one adsorbed Co atom on an Ti(0001) substrate was studied in transition-state theory on PBEsol (remark: the same calculation in r2SCAN+rVV10 missed its lab check on barriers; the adatom is metastable, as it's lower once it enters or rearranges the surface; the program warned about an electronic state; functionals disagree on its spin; the prefactor is assumed, and may be tenfold off), where its kex per path, adatom ↔ surface atom (T = 25 °C) equals 5.7e-05 s⁻¹, its kex per path, adatom ↔ surface atom (T = 100 °C) equals 0.13 s⁻¹, its kex per path, adatom ↔ surface atom (T = 250 °C) equals 880 s⁻¹ and its kex per path, adatom ↔ surface atom (T = 400 °C) equals 120000 s⁻¹.